DFT results

| formula | symmetry | functional | result |
|---|---|---|---|
| NaPtAgGe2 | I-4m2, #119 | r2SCAN meta-GGA | C33 118.3 GPa; C44 18.01 GPa; Poisson's ratio (Voigt–Reuss–Hill average) 0.397; longitudinal sound speed in the polycrystalline material 3.472 km/s; isotropic aggregate V_S 1.436 km/s; Debye temperature from elastic constants 179.9 K |
| SrHfSb | I4/mmm | SG4 | C33 54.49 GPa; C44 31.47 GPa; Poisson's ratio (Voigt–Reuss–Hill average) 0.235; longitudinal sound speed in the polycrystalline material 3.392 km/s; isotropic aggregate V_S 1.997 km/s; Debye temperature from elastic constants 215.9 K |
| Hf4PtZn | P4/mmm, #123 | DFT (PBEsol) | C33 149.7 GPa; C44 89.76 GPa; direction-averaged Drude plasma frequency 3.853 eV; Drude plasma frequency for light polarized in the basal plane 4.076 eV; intraband plasma energy for polarisation parallel to the c axis 3.364 eV; directionally averaged resistivity–mean free path product 14.26 10⁻¹⁶ Ω m² |
| HfTa3Cr8 | P-4m2, #115 | HSE06 hybrid DFT | C33 334.3 GPa; C44 104.3 GPa; Poisson's ratio (Voigt–Reuss–Hill average) 0.356; longitudinal sound speed in the polycrystalline material 5.674 km/s; isotropic aggregate V_S 2.683 km/s; Debye temperature from elastic constants 375.6 K |